lithium tin trichloride (R3c), neutral interstitial lithium, 30-atom cell, from the pure elements; DFT-PBEsol (remark: doubtful: it includes the strain energy of another functional's geometry); formation energy -0.6 eV
Si2CGe (P-4m2); DFT-PBEsol; a-axis lattice constant 3.426 Å; unit cell dimension c 5.083 Å
O3-type sodium chromium disulfide, neutral missing chromium atom, 28-atom cell; WC; total magnetization of the cell 15 μB; maximum spin magnetic moment on a single atom 2.845 μB
MnMo(010) surface (Cmmm), 4.2 Å film; DFT-PBEsol; ⟨dNN⟩ 2.457 Å; slab thickness d between the centres of the outermost atoms 2.076 Å; shortest interatomic distance 2.357 Å
SnSSe (C2/m), sheet, 2 layers; PBEsol+D3(BJ); E_vac − E_CBM 5.3 eV
MoWGe₂Si₂(010) surface (Cmmm), 4.0 Å film; DFT-PBE; WF 4.5 eV
fluorite-type nickel disilicide, substitutional manganese impurity at the nickel site, 1 in 8; DFT-PBEsol; substitution energy -0.3 eV
ZrSn2GeO8 (I-4), neutral O vacancy (next to 2 Sn and 1 Zr), 24-atom cell, from the pure elements; DFT (LDA) (remark: doubtful: it includes the strain energy of another functional's geometry); formation energy 3.7 eV